Relaxed structures from a DFT study of the reaction Pt(MeCp)Me3 → Pt(MeCp)Me2* + Me* (dissociative adsorption) on bare Pt(111)

They can include metastable forms and reference structures, such as a clean host or a free molecule. Learned potentials proposed many of the starting structures, and made any amorphous part.

A slab (C9H16Pt65), relaxed in r2SCAN+rVV10 with the first 32 atoms held:
90
Lattice="11.1024 0 0 -5.5512 9.615 0 0 0 25" pbc="T T F"
Pt 0 1.603 6
Pt 2.776 1.603 6
Pt 5.551 1.603 6
Pt 8.327 1.603 6
Pt -1.388 4.006 6
Pt 1.388 4.006 6
Pt 4.163 4.006 6
Pt 6.939 4.006 6
Pt -2.776 6.41 6
Pt 0 6.41 6
Pt 2.776 6.41 6
Pt 5.551 6.41 6
Pt -4.163 8.814 6
Pt -1.388 8.814 6
Pt 1.388 8.814 6
Pt 4.163 8.814 6
Pt 1.388 0.801 8.266
Pt 4.163 0.801 8.266
Pt 6.939 0.801 8.266
Pt 9.715 0.801 8.266
Pt 0 3.205 8.266
Pt 2.776 3.205 8.266
Pt 5.551 3.205 8.266
Pt 8.327 3.205 8.266
Pt -1.388 5.609 8.266
Pt 1.388 5.609 8.266
Pt 4.163 5.609 8.266
Pt 6.939 5.609 8.266
Pt -2.776 8.012 8.266
Pt 0 8.012 8.266
Pt 2.776 8.012 8.266
Pt 5.551 8.012 8.266
Pt -0.009 0.019 10.505
Pt 2.772 0.026 10.51
Pt 5.549 0.024 10.515
Pt 8.315 0.051 10.543
Pt 1.384 2.424 10.523
Pt 4.172 2.408 10.542
Pt 9.679 2.41 10.542
Pt 0.017 4.816 10.498
Pt 2.799 4.826 10.522
Pt 8.298 4.821 10.545
Pt -4.163 7.24 10.503
Pt -1.382 7.223 10.492
Pt 1.395 7.234 10.497
Pt 4.157 7.239 10.502
Pt 6.928 2.439 10.554
Pt 5.57 4.819 10.564
Pt -1.333 4.074 12.733
Pt -0.031 1.64 12.788
Pt 2.744 1.612 12.845
Pt 1.417 4.059 12.828
Pt 4.177 4.063 12.807
Pt -2.757 6.51 12.786
Pt 0.006 6.459 12.792
Pt 2.776 6.486 12.812
Pt 5.532 6.534 12.785
Pt -1.409 8.841 12.793
Pt 1.376 8.818 12.785
Pt -4.178 8.881 12.805
Pt 4.143 8.877 12.805
Pt 5.523 1.578 12.857
Pt 8.26 1.654 12.954
Pt 6.932 4.167 12.98
C 5.962 1.784 14.877
C 7.447 2.082 14.86
Pt 2.962 3.286 14.988
C 7.552 3.559 15
C 6.236 4.115 15.062
C 5.261 3.034 15.335
H -1.433 3.828 15.253
H 5.683 0.851 15.36
H 0.432 2.541 15.374
H 6.079 5.126 15.417
H 8.078 1.475 15.514
H 0.577 4.33 15.455
H -2.392 5.295 15.534
C -2.375 4.21 15.65
C 1.012 3.38 15.764
H 3.784 1.07 16.109
H 4.093 5.391 16.051
H 2.024 1.199 16.314
H 2.341 5.457 16.347
C 2.969 1.734 16.384
H 5.044 3.017 16.408
C 3.223 4.819 16.369
H 8.701 3.971 16.721
H 1.064 3.337 16.853
H 3.107 2.132 17.39
H 3.369 4.414 17.373

A slab (C9H16Pt65), relaxed in r2SCAN+rVV10 with the first 32 atoms held:
90
Lattice="11.1024 0 0 -5.5512 9.615 0 0 0 25" pbc="T T F"
Pt 0 1.602 6
Pt 2.776 1.602 6
Pt 5.551 1.602 6
Pt 8.327 1.602 6
Pt -1.388 4.006 6
Pt 1.388 4.006 6
Pt 4.163 4.006 6
Pt 6.939 4.006 6
Pt -2.776 6.41 6
Pt 0 6.41 6
Pt 2.776 6.41 6
Pt 5.551 6.41 6
Pt -4.163 8.814 6
Pt -1.388 8.814 6
Pt 1.388 8.814 6
Pt 4.163 8.814 6
Pt 1.388 0.801 8.266
Pt 4.163 0.801 8.266
Pt 6.939 0.801 8.266
Pt 9.715 0.801 8.266
Pt 0 3.205 8.266
Pt 2.776 3.205 8.266
Pt 5.551 3.205 8.266
Pt 8.327 3.205 8.266
Pt -1.388 5.609 8.266
Pt 1.388 5.609 8.266
Pt 4.163 5.609 8.266
Pt 6.939 5.609 8.266
Pt -2.776 8.012 8.266
Pt 0 8.012 8.266
Pt 2.776 8.012 8.266
Pt 5.551 8.012 8.266
Pt 5.555 -0.001 10.508
Pt -1.386 2.403 10.513
Pt 1.39 2.403 10.511
Pt 4.162 2.403 10.512
Pt 6.938 2.405 10.515
Pt -0.003 4.806 10.511
Pt 2.776 4.81 10.506
Pt 5.555 4.805 10.514
Pt 8.327 4.801 10.515
Pt -1.384 7.212 10.506
Pt 1.39 7.21 10.509
Pt 4.162 7.209 10.509
Pt 6.936 7.212 10.507
Pt -2.776 9.613 10.51
Pt 2.776 9.61 10.506
Pt 5.548 9.613 10.508
Pt 0.009 1.589 12.793
Pt 2.776 1.596 12.799
Pt 5.543 1.589 12.795
Pt 8.328 1.584 12.784
Pt -1.368 3.997 12.801
Pt 1.402 4.001 12.792
Pt 4.151 4.002 12.793
Pt 6.923 3.998 12.806
Pt -2.776 6.423 12.776
Pt 0.008 6.416 12.792
Pt 2.778 6.409 12.798
Pt 5.545 6.418 12.791
Pt -4.163 8.814 12.796
Pt -1.387 8.815 12.795
Pt 1.388 8.811 12.797
Pt 4.164 8.81 12.797
H -1.432 4.322 14.833
H 7.125 4.294 14.757
H -0.128 6.555 15.31
H -2.851 7.537 15.284
H 9.333 2.775 15.698
C -1.456 3.81 15.833
C 6.88 4.001 15.821
H 6.898 2.914 15.893
H 5.882 4.383 16.041
H -0.445 3.849 16.246
H 0.148 8.05 16.186
C -0.138 7.002 16.316
C -2.73 7.192 16.304
Pt -2.775 4.933 16.925
H 0.625 6.506 16.917
C -1.484 6.9 16.94
H 6.272 7.142 17.069
C -3.777 7.001 17.258
H 8.304 2.358 17.622
C 8.193 3.29 18.174
C -1.77 6.501 18.277
C -3.194 6.574 18.474
H 7.22 3.301 18.665
H 8.986 3.361 18.919
H -1.037 6.23 19.021
H 7.383 6.347 19.389

A slab (C9H16Pt65), relaxed in r2SCAN+rVV10 with the first 32 atoms held:
90
Lattice="11.1024 0 0 -5.5512 9.615 0 0 0 25" pbc="T T F"
Pt 0 1.603 6
Pt 2.776 1.603 6
Pt 5.551 1.603 6
Pt 8.327 1.603 6
Pt -1.388 4.006 6
Pt 1.388 4.006 6
Pt 4.163 4.006 6
Pt 6.939 4.006 6
Pt -2.776 6.41 6
Pt 0 6.41 6
Pt 2.776 6.41 6
Pt 5.551 6.41 6
Pt -4.163 8.814 6
Pt -1.388 8.814 6
Pt 1.388 8.814 6
Pt 4.163 8.814 6
Pt 1.388 0.801 8.266
Pt 4.163 0.801 8.266
Pt 6.939 0.801 8.266
Pt 9.715 0.801 8.266
Pt 0 3.205 8.266
Pt 2.776 3.205 8.266
Pt 5.551 3.205 8.266
Pt 8.327 3.205 8.266
Pt -1.388 5.609 8.266
Pt 1.388 5.609 8.266
Pt 4.163 5.609 8.266
Pt 6.939 5.609 8.266
Pt -2.776 8.012 8.266
Pt 0 8.012 8.266
Pt 2.776 8.012 8.266
Pt 5.551 8.012 8.266
Pt 0.001 0.011 10.497
Pt 5.547 0.028 10.543
Pt 8.325 0.02 10.497
Pt 1.385 2.413 10.505
Pt 4.174 2.402 10.548
Pt 9.695 2.413 10.506
Pt -0.009 4.816 10.504
Pt 2.78 4.806 10.511
Pt 5.573 4.801 10.541
Pt 8.307 4.796 10.529
Pt -4.159 7.213 10.5
Pt -1.381 7.241 10.533
Pt 1.386 7.22 10.496
Pt 4.167 7.214 10.502
Pt -2.757 9.605 10.526
Pt 6.896 2.412 10.61
Pt -0.032 1.613 12.789
Pt 2.724 1.589 12.766
Pt 8.312 1.62 12.799
Pt -1.383 4.025 12.787
Pt 1.367 4.039 12.822
Pt 4.177 4.058 12.794
Pt -2.769 6.431 12.771
Pt 0.003 6.42 12.786
Pt 2.774 6.446 12.782
Pt 5.548 6.439 12.786
Pt -4.189 8.824 12.773
Pt 1.409 8.828 12.754
Pt 4.156 8.836 12.788
Pt -1.382 8.834 12.941
Pt 5.503 1.622 13.031
Pt 6.953 4.037 13.009
Pt 2.794 3.146 14.916
C 5.13 1.056 15.026
C -0.919 9.249 14.969
C 7.095 4.136 15.055
H -0.155 8.484 15.135
H -3.477 7.64 15.289
H 6.152 1.149 15.406
H 8.067 3.744 15.358
H 6.993 5.177 15.364
H 6.291 3.535 15.476
H 4.451 4.952 15.79
C -2.09 9.162 15.842
C 4.126 1.798 15.896
H 0.609 2.256 15.937
H 2.77 5.537 15.934
H 0.603 4.045 15.974
C 3.442 4.695 16.114
C -2.823 7.903 16.131
C 1.185 3.148 16.195
H -2.13 7.066 16.256
C 3.222 0.77 16.396
H 4.58 2.465 16.629
H -3.442 7.997 17.024
H 2.452 0.962 17.131
H 1.486 3.14 17.243
H 3.432 4.421 17.17

A slab (C9H16Pt65), relaxed in r2SCAN+rVV10 with the first 32 atoms held:
90
Lattice="11.1024 0 0 -5.5512 9.615 0 0 0 25" pbc="T T F"
Pt 0 1.603 6
Pt 2.776 1.603 6
Pt 5.551 1.603 6
Pt 8.327 1.603 6
Pt -1.388 4.006 6
Pt 1.388 4.006 6
Pt 4.163 4.006 6
Pt 6.939 4.006 6
Pt -2.776 6.41 6
Pt 0 6.41 6
Pt 2.776 6.41 6
Pt 5.551 6.41 6
Pt -4.163 8.814 6
Pt -1.388 8.814 6
Pt 1.388 8.814 6
Pt 4.163 8.814 6
Pt 1.388 0.801 8.266
Pt 4.163 0.801 8.266
Pt 6.939 0.801 8.266
Pt 9.715 0.801 8.266
Pt 0 3.205 8.266
Pt 2.776 3.205 8.266
Pt 5.551 3.205 8.266
Pt 8.327 3.205 8.266
Pt -1.388 5.609 8.266
Pt 1.388 5.609 8.266
Pt 4.163 5.609 8.266
Pt 6.939 5.609 8.266
Pt -2.776 8.012 8.266
Pt 0 8.012 8.266
Pt 2.776 8.012 8.266
Pt 5.551 8.012 8.266
Pt 5.542 0.022 10.541
Pt 8.317 0.018 10.498
Pt 11.093 0.008 10.493
Pt 1.375 2.417 10.498
Pt 4.172 2.403 10.545
Pt 9.691 2.419 10.5
Pt 0.004 4.817 10.526
Pt 2.783 4.806 10.524
Pt 8.306 4.806 10.524
Pt -1.382 7.241 10.538
Pt 1.385 7.217 10.502
Pt 4.16 7.212 10.504
Pt 6.932 7.205 10.5
Pt -2.769 9.599 10.51
Pt 6.903 2.42 10.594
Pt 5.558 4.796 10.557
Pt 2.711 1.576 12.731
Pt -0.046 1.611 12.775
Pt 8.32 1.621 12.793
Pt -1.388 4.036 12.78
Pt 1.368 4.046 12.848
Pt 4.158 4.036 12.841
Pt -2.78 6.44 12.778
Pt -0.01 6.44 12.802
Pt 2.764 6.447 12.794
Pt 5.528 6.428 12.793
Pt -4.218 8.812 12.769
Pt 1.396 8.821 12.763
Pt 4.143 8.83 12.793
Pt -1.424 8.871 12.936
Pt 5.55 1.632 12.961
Pt 6.948 4.049 13.005
Pt 2.671 3.078 14.888
C 5.246 1.153 14.97
C 7.13 4.192 15.046
C -1.092 9.483 14.996
H -0.543 8.554 15.185
H 6.281 1.06 15.314
H 8.011 4.788 15.288
H 6.232 4.677 15.432
H -4.142 8.828 15.415
H 7.243 3.186 15.452
H 0.224 3.745 15.576
H 0.439 1.973 15.7
C 3.299 0.093 15.812
C 4.463 2.112 15.799
C 0.872 2.948 15.939
H 3.94 5.149 15.864
H -2.932 7.689 15.973
H 2.184 5.382 16.071
C -3.298 8.708 16.115
C 3.008 4.677 16.178
C 3.349 1.405 16.348
H 4.963 2.933 16.295
H 1.041 3.057 17.01
H -3.695 8.832 17.125
H 2.783 1.7 17.221
H 3.078 4.328 17.211

A slab (C9H16Pt65), relaxed in r2SCAN+rVV10 with the first 32 atoms held:
90
Lattice="11.1024 0 0 -5.5512 9.615 0 0 0 25" pbc="T T F"
Pt 0 1.603 6
Pt 2.776 1.603 6
Pt 5.551 1.603 6
Pt 8.327 1.603 6
Pt -1.388 4.006 6
Pt 1.388 4.006 6
Pt 4.163 4.006 6
Pt 6.939 4.006 6
Pt -2.776 6.41 6
Pt 0 6.41 6
Pt 2.776 6.41 6
Pt 5.551 6.41 6
Pt -4.163 8.814 6
Pt -1.388 8.814 6
Pt 1.388 8.814 6
Pt 4.163 8.814 6
Pt 1.388 0.801 8.266
Pt 4.163 0.801 8.266
Pt 6.939 0.801 8.266
Pt 9.715 0.801 8.266
Pt 0 3.205 8.266
Pt 2.776 3.205 8.266
Pt 5.551 3.205 8.266
Pt 8.327 3.205 8.266
Pt -1.388 5.609 8.266
Pt 1.388 5.609 8.266
Pt 4.163 5.609 8.266
Pt 6.939 5.609 8.266
Pt -2.776 8.012 8.266
Pt 0 8.012 8.266
Pt 2.776 8.012 8.266
Pt 5.551 8.012 8.266
Pt 5.539 0.026 10.541
Pt 8.314 0.022 10.498
Pt 11.089 0.01 10.493
Pt 1.371 2.419 10.498
Pt 4.169 2.406 10.545
Pt 9.686 2.421 10.5
Pt 0.001 4.818 10.527
Pt 2.779 4.807 10.525
Pt 8.303 4.807 10.524
Pt -1.385 7.243 10.537
Pt 1.382 7.22 10.502
Pt 4.156 7.214 10.504
Pt 6.93 7.206 10.5
Pt -2.771 9.601 10.508
Pt 6.9 2.423 10.594
Pt 5.555 4.798 10.557
Pt 2.704 1.581 12.73
Pt -0.055 1.617 12.774
Pt 8.312 1.627 12.796
Pt -1.396 4.041 12.781
Pt 4.151 4.04 12.843
Pt 1.361 4.05 12.85
Pt -2.785 6.445 12.777
Pt -0.017 6.445 12.802
Pt 5.52 6.433 12.791
Pt 2.756 6.451 12.795
Pt -4.224 8.817 12.765
Pt 1.391 8.826 12.764
Pt 4.135 8.835 12.793
Pt -1.43 8.878 12.936
Pt 5.545 1.639 12.963
Pt 6.94 4.054 13.006
Pt 2.66 3.078 14.889
C 5.24 1.162 14.971
C 7.11 4.214 15.046
C -1.101 9.494 14.996
H -0.555 8.563 15.184
H 6.275 1.067 15.316
H 7.979 4.826 15.288
H 6.202 4.688 15.423
H 7.237 3.213 15.46
H -4.186 8.89 15.468
H 0.202 3.717 15.569
H 0.434 1.948 15.685
C 3.29 0.104 15.808
C 4.458 2.12 15.8
C 0.857 2.925 15.93
H 3.891 5.178 15.853
H -2.967 7.705 15.903
H 2.135 5.357 16.11
C -3.308 8.721 16.113
C 2.982 4.675 16.186
C 3.342 1.416 16.348
H 4.956 2.944 16.294
H 1.02 3.03 17.003
H -3.65 8.799 17.147
H 2.78 1.71 17.224
H 3.089 4.317 17.213

A slab (C9H16Pt65), relaxed in r2SCAN+rVV10 with the first 32 atoms held:
90
Lattice="11.1024 0 0 -5.5512 9.615 0 0 0 25" pbc="T T F"
Pt 0 1.602 6
Pt 2.776 1.602 6
Pt 5.551 1.602 6
Pt 8.327 1.602 6
Pt -1.388 4.006 6
Pt 1.388 4.006 6
Pt 4.163 4.006 6
Pt 6.939 4.006 6
Pt -2.776 6.41 6
Pt 0 6.41 6
Pt 2.776 6.41 6
Pt 5.551 6.41 6
Pt -4.163 8.814 6
Pt -1.388 8.814 6
Pt 1.388 8.814 6
Pt 4.163 8.814 6
Pt 1.388 0.801 8.266
Pt 4.163 0.801 8.266
Pt 6.939 0.801 8.266
Pt 9.715 0.801 8.266
Pt 0 3.205 8.266
Pt 2.776 3.205 8.266
Pt 5.551 3.205 8.266
Pt 8.327 3.205 8.266
Pt -1.388 5.609 8.266
Pt 1.388 5.609 8.266
Pt 4.163 5.609 8.266
Pt 6.939 5.609 8.266
Pt -2.776 8.012 8.266
Pt 0 8.012 8.266
Pt 2.776 8.012 8.266
Pt 5.551 8.012 8.266
Pt 1.389 2.394 10.487
Pt 4.181 2.381 10.534
Pt 6.93 2.385 10.537
Pt 9.713 2.401 10.489
Pt 2.782 4.797 10.496
Pt 5.552 4.8 10.5
Pt -4.137 7.187 10.539
Pt 1.363 7.201 10.546
Pt 4.167 7.207 10.494
Pt -5.543 9.6 10.492
Pt -2.758 9.587 10.527
Pt 2.775 9.612 10.496
Pt -2.768 4.827 10.564
Pt 0.012 4.85 10.559
Pt -1.38 7.194 10.561
Pt -0.018 9.613 10.557
Pt 1.437 8.829 12.745
Pt 0.012 1.554 12.793
Pt 2.763 1.573 12.779
Pt 8.344 1.589 12.815
Pt -1.319 3.908 12.753
Pt 1.432 3.939 12.777
Pt 4.151 3.986 12.787
Pt 6.886 3.972 12.769
Pt 2.812 6.388 12.779
Pt 5.532 6.395 12.794
Pt -4.205 8.807 12.779
Pt 4.168 8.792 12.795
Pt -1.413 8.781 12.872
Pt 5.538 1.579 12.971
Pt 0.049 6.315 13.023
Pt -2.819 6.414 12.998
C -1.35 8.101 14.833
Pt 8.393 4.219 14.948
C -0.046 7.4 14.925
C 5.494 1.604 15.022
C -2.381 7.017 14.983
H 0.88 7.927 15.142
C -0.219 6.01 15.21
H 6.062 0.75 15.397
H 4.454 1.56 15.35
H 5.948 2.532 15.358
H -3.321 7.31 15.445
H -1.48 8.995 15.444
H 0.757 4.117 15.516
H 1.837 5.515 15.591
C -1.668 5.835 15.598
H 6.08 5.009 15.836
C 0.837 5.158 15.839
H -0.983 2.55 15.895
C 9.183 2.925 16.312
H 8.476 2.1 16.426
C 6.958 4.652 16.382
H -1.723 5.825 16.696
H 0.71 5.177 16.929
H 6.709 3.759 16.957
H 7.315 5.426 17.064
H -1.754 3.407 17.278
